DFT results

r²SCAN+rVV10 run on Li3NdOSe2 (P4/nmm) (remark: 4f moments left out) finished: magnetic moment per atom = 0.0 Bohr magnetons per atom
r²SCANh run on Zn15SnC16N32 (C2, monoclinic) finished: magnetic moment per atom = 0.0 Bohr magnetons per atom
HSE06+D3 run on InCd5LiS7 (Pm, monoclinic) finished: magnetic moment per atom = 0.0 Bohr magnetons per atom
r²SCAN+rVV10 run on TlSbO3 (P-31c, trigonal) finished: magnetic moment per atom = 0.0 Bohr magnetons per atom